First-principles data

* LaYAl2O6 (P4/mmm, no. 123): r2SCAN meta-GGA ΔEf -3.63 eV atom⁻¹
* LiLuF4 (I41/a), started as C2/c: SevenNet-0+D3(BJ) (machine-learned potential) ΔEf -3.81 eV atom⁻¹
* HTT La2NiO4: r2SCAN meta-GGA ΔEf -2.97 eV atom⁻¹
* YFeIrSi2 (I-4m2, no. 119): r²SCAN+rVV10 ΔEf -0.87 eV atom⁻¹